{"formula": "MgLa2MoO6", "sg": "R-3", "xc": "PBEsol", "atomic volume [Å³/atom]": 12}
{"formula": "MoPtGa", "sg": "Cmmm", "xc": "HSE06", "remark": "doubtful: it relaxed to a cell whose proportions differ from the given one's by over 8%; without LO-TO splitting", "ω_max(Γ) [cm-1]": 279}
{"formula": "C6H8FNSe2", "sg": "P41", "xc": "r2SCAN+D3(BJ)", "remark": "doubtful: the cell isn't fully relaxed", "E_form [eV atom⁻¹]": -0.1}
{"formula": "W2FeB2", "sg": "P4/mbm", "case": "+1.5% strain applied along the [001] axis", "xc": "WC", "near-Fermi-level density of states (DOS, window half-width ≈ 0.2 eV) [states/eV per atom]": 0.506, "spin polarization ratio near the Fermi energy [%]": -43.86, "maximum local spin moment [μ_B]": 1.500}